Simulation summary

## CuGaTeSe (space group I212121), (310) slab
r2SCAN+rVV10 results
surface energy: 0.52 J/m²

## Ti5WAlSnO (space group Pmn21), (103) slab
PBEsol results
surface energy: 2.26 J/m²

## Ta4Al2C3 (space group P-3m1), (01-12) slab
r²SCAN results
surface energy: 1.88 J/m²

## AgAlSnSe4 (space group I-4), (112) slab
r²SCAN results
surface energy: 0.45 J/m²

## W3Ni2N (space group P4132), (221) slab, no spin
r²SCAN results
surface energy: 3.06 J/m²

## WN2 (space group P6422), (10-10) slab
r²SCAN results
surface energy: 1.26 J/m²

## Ca6IrCu5As6 (space group P-62m), (0001) slab
r²SCAN results
surface energy: 1.15 J/m²

## RbSc(CO3)2 (space group R-3), (10-17) slab
r²SCAN results
surface energy: 0.43 J/m²

## ordered NaMg2In0.8Ga0.2Te4 (space group P21), (10-1) slab
r2SCAN+rVV10 results
surface energy: 0.39 J/m²

## Ge5Si3 (space group P-43m), (210) surface
r²SCAN results
surface energy: 1.32 J/m²

## Ag24RuSb7O32 (space group C2), (110) surface
r²SCAN results
surface energy: 0.67 J/m²

## Cs6NaPb5Br18 (space group P-1), (10-1) surface
r2SCAN+rVV10 results
surface energy: 0.27 J/m²

## LiLa4Cu3O4Se4 (space group P-42m), (102) surface
r²SCAN results
surface energy: 0.80 J/m²

## Tl2Mn2O7 (space group Fd-3m), (110) surface
r²SCAN results
surface energy: 1.16 J/m²

## HfWSi (space group Pnma), (001) surface
r²SCAN results
surface energy: 2.67 J/m²

## FeVO4 (space group Cmcm), (001) slab
r2SCAN+U results
surface energy: 0.76 J/m²

## LiCuZnSnS4 (space group I-4), (103) slab
r2SCAN+rVV10 results
surface energy: 0.74 J/m²

## Lu5MgSc5SiO18 (space group Cm), (100) slab
r²SCAN results
surface energy: 1.13 J/m²

## Fe3Te4 (space group R-3), (2-1-13) slab
r²SCAN results
remark: perhaps lowered by a distortion
surface energy: 0.16 J/m²

## BiIn3Te2 (space group I4/mmm), (211) slab
r2SCAN+rVV10 results
surface energy: 0.51 J/m²

## Ba2BiI (space group R-3m), (10-14) slab
r²SCAN results
surface energy: 0.28 J/m²

## double perovskite Sr2MgWO6 (space group I4/m), (101) slab
r²SCAN results
surface energy: 1.37 J/m²

## ordered Hg0.2Zn0.8S (space group I-4), (211) slab
r²SCAN results
remark: may be polar
surface energy: 0.65 J/m²

## Na2S (space group Pnma), (210) surface
r²SCAN results
surface energy: 0.48 J/m²

## orthorhombic epsilon-Ga2O3, (011) slab
r²SCAN results
remark: may be polar
surface energy: 1.14 J/m²

## LaZr3C2N2 (space group R-3m), (0001) slab, another cut
r²SCAN results
surface energy: 3.00 J/m²

## 4Hc-TaSe2, (0001) slab
rev-vdW-DF2 results
surface energy: 0.20 J/m²

## Y2Hf3N6 (space group C2/m), (131) surface
r²SCAN results
surface energy: 1.22 J/m²

## LiScAg2 (space group Fm-3m), (211) slab
r²SCAN results
surface energy: 1.10 J/m²

## ScTi5N4 (space group C2/m), (100) slab
r²SCAN results
surface energy: 1.70 J/m²

## Na5Ta12N20 (space group C2/m), (001) surface
r²SCAN results
surface energy: 0.90 J/m²

## Cd14GeTe16 (space group I-42m), (107) surface
r2SCAN+rVV10 results
surface energy: 0.37 J/m²